Calculated properties

With DFT (LDA), we obtain for a neutral Te-site vacancy in WNbS3Te in P3m1 (+0.8% biaxial strain in the (0001) plane of the ordered structure, 24-atom supercell, referenced to the pure elements) (remark: doubtful: it includes the strain energy of another functional's geometry) an E_form of 2.4 eV.
Calculations on Cu3FeSb2 in P4mm with DFT-PBE yield an average volume per atom of 16 Å3/atom.